Formula  Space group  Case  Method  Remark  γ<sub>surf</sub> [J/m^2]
Hf3Se4  C2/m  (110) surface, 13.7 Å film  r²SCAN  -  0.81
WTi<sub>3</sub>O<sub>8</sub>(010)  Immm  slab thickness = 9.8 Å  r²SCAN  -  1.00
HfZr<sub>2</sub>MoC<sub>4</sub>(11-20)  R3m  slab thickness = 8.1 Å  GGA-PBEsol  -  3.25
Heusler TiCo<sub>2</sub>Al(110)  -  slab thickness = 8.1 Å  SevenNet-l3i5 (machine-learned potential)  -  1.91
L21 FeCo<sub>2</sub>Ga(110)  -  slab thickness = 4.0 Å  MACE-MPA-0 (machine-learned potential)  -  1.96
Fe<sub>2</sub>Co<sub>3</sub>Ge(10-10)  P-3m1  slab thickness = 13.8 Å  HISS  doubtful: it includes the strain energy of another functional's geometry  2.66
Sr<sub>2</sub>Pd<sub>4</sub>P<sub>3</sub>(100)  I-4m2  slab thickness = 4.2 Å  PET-OMat-S (machine-learned potential)  -  0.94
Ag<sub>2</sub>PO<sub>4</sub>(001)  Fddd  slab thickness = 8.9 Å  HSEsol  doubtful: it includes the strain energy of another functional's geometry  0.76
Hf<sub>6</sub>FeNi(100)  I4/mmm  slab thickness = 6.7 Å  r²SCAN  -  1.85
Hf<sub>2</sub>RuAu<sub>6</sub>(100)  C2/m  slab thickness = 12.0 Å  HSE  doubtful: it includes the strain energy of another functional's geometry  1.32
BaIn<sub>2</sub>Te<sub>4</sub>(100)  I422  slab thickness = 8.5 Å  HSE  -  0.15
D022 WNi<sub>3</sub>(100)  -  slab thickness = 8.9 Å  HSE  doubtful: it includes the strain energy of another functional's geometry  2.91
Ti<sub>2</sub>Co<sub>2</sub>Pd(101)  P4/mbm  slab thickness = 9.3 Å  HSE  doubtful: it includes the strain energy of another functional's geometry  2.39
TaNb8  I4/mmm  (100) surface, 4.9 Å film  SevenNet-l3i5 (machine-learned potential)  -  2.18
MnCo<sub>2</sub>Ga<sub>3</sub>(110)  P4/mmm  slab thickness = 5.9 Å  GGA-PBEsol  -  1.79
V<sub>3</sub>PtN(100)  C2/m  slab thickness = 17.6 Å  rev-vdW-DF2  doubtful: it includes the strain energy of another functional's geometry  2.82
Cd<sub>6</sub>SSe<sub>5</sub>(010)  Cmmm  slab thickness = 16.8 Å  HSE  doubtful: it includes the strain energy of another functional's geometry  0.22
Fe<sub>5</sub>Ga(100)  Cmmm  slab thickness = 7.8 Å  r²SCAN  -  2.23
Pd<sub>6</sub>Au<sub>5</sub>Ag(001)  P2/m  slab thickness = 13.7 Å  GGA-PBEsol  -  1.32
Ca<sub>2</sub>YAg(110)  P4mm  slab thickness = 10.3 Å  r²SCAN  -  0.67
Ir<sub>2</sub>Rh(101)  P4/mmm  slab thickness = 10.5 Å  rev-vdW-DF2  doubtful: it includes the strain energy of another functional's geometry  3.08
Y<sub>4</sub>InSe<sub>3</sub>(100)  I4/mmm  slab thickness = 8.7 Å  HSE  doubtful: it includes the strain energy of another functional's geometry  0.62
InGa2Sb3  Cmc21  (110) surface, 13.0 Å film  rMS-RPBEl  doubtful: it includes the strain energy of another functional's geometry  0.33
CuGa<sub>2</sub>AsSe<sub>2</sub>(010)  Cmc2<sub>1</sub>  slab thickness = 10.3 Å  SOGGA  doubtful: it includes the strain energy of another functional's geometry  0.36
Hf<sub>2</sub>Nb<sub>2</sub>C<sub>3</sub>(001)  C2/m  slab thickness = 5.3 Å  GGA-PBEsol  -  2.59
Pd2Zn5  P4/mbm  (100) surface, 4.4 Å film  HSE  doubtful: it includes the strain energy of another functional's geometry  1.12
Cd5HgTe6  C2  (100) surface, 6.9 Å film  MACE-MPA-0 (machine-learned potential)  -  0.18
Y6AlSb2  P-62m  (10-10) surface, 21.2 Å film  HSEsol  doubtful: it includes the strain energy of another functional's geometry  0.91
Ba<sub>3</sub>Pb<sub>5</sub>(100)  Cmcm  slab thickness = 11.1 Å  HSE  doubtful: it includes the strain energy of another functional's geometry  0.47
VCr<sub>2</sub>Pt<sub>8</sub>(001)  Immm  slab thickness = 17.3 Å  LDA  doubtful: it includes the strain energy of another functional's geometry  2.66
Sc3RhAl3Si2  P-62m  (10-10) surface, 11.4 Å film  r2SCAN+rVV10  -  1.75
BaPt<sub>4</sub>In<sub>6</sub>(001)  I-42m  slab thickness = 14.9 Å  GGA-PBEsol  -  1.15